First-principles data

- Cs4K2SbP in P-6m2, +2% uniaxial strain along [0001]: SCAN total energy per atom referenced to zero strain 1.038 meV atom⁻¹, stress along the uniaxial loading direction (positive for tension) 0.344 GPa
- NbCo₄Pt in F4̄3m, #216: DFT (r2SCAN) near-Fermi-level density of states (DOS, window half-width ≈ 0.2 eV) 1.052 states/eV per atom, electron spin polarization in an energy window around EF -66.74 %, maximum atom-resolved spin moment 1.891 μ_B